DFT results

formula & case & functional & remark & change in the electron barrier on polarization switching (pointing away from the electrode minus toward it) [eV] & effective screening length [Å] \\
\hline
ferroelectric o-phase (Pca21) Hf$_{0.5}$Zr$_{0.5}$O$_2$ (001) layer between two grounded Ti-terminated TiN (111) contacts & 8 cation planes thick, ordered alloy, at +1% biaxial strain, rock-salt TiN strained to fit the film, abrupt single-domain model, polarization counted from cubic fluorite & r2SCAN+rVV10 & this method missed its lab check; includes any change in the interface's bonding & 0.11 & 0.010 \\